First-principles data

We ran HSE06 on neutral interstitial carbon (C_i) in PdCu5Zn6 (Cmmm) (36-site supercell) and found that its DOS within ~0.4 eV of EF is 0.221 states/eV per atom.
We ran HSE06 on a cadmium-on-tantalum substitution (Cd_Ta) in theta-TaN (P-6m2) (1 in every 18 substituted) and found that its DOS within ~0.4 eV of EF is 0.131 states/eV per atom.
When neutral interstitial zirconium (Zr_i) in ZrNiSi (Imm2) (24-site supercell) is calculated with vdW-DF-C09, the DOS within ~0.4 eV of EF is 0.546 states/eV per atom.
We ran WC on a neutral aluminum-on-gallium antisite defect (Al_Ga) in ordered PdGa0.25Al0.75 (R3) (32-site supercell) and found that its DOS within ~0.4 eV of EF is 0.275 states/eV per atom.
We ran r2SCAN+SOC on a neutral barium vacancy (V_Ba) in Ba2Au2SnAs (P-6m2) (24-site supercell) and found that its DOS within ~0.4 eV of EF is 0.491 states/eV per atom.
We ran r2SCAN on MgLa2Pt3Zn4 (P-4m2) and found that its DOS within ~0.4 eV of EF is 0.496 states/eV per atom.
We ran PBEsol on Mg2Ag3In (Cmmm) and found that its DOS within ~0.4 eV of EF is 0.248 states/eV per atom.
When neutral interstitial nitrogen (N_i) in MgAg6Al (P-6m2) (24-site supercell) is calculated with r2SCAN, the DOS within ~0.4 eV of EF is 0.264 states/eV per atom.